trigonal LaBiSbI3 (P3, #143) by r2SCAN+rVV10 => modulus of rigidity (G) 4 GPa, Young modulus 12 GPa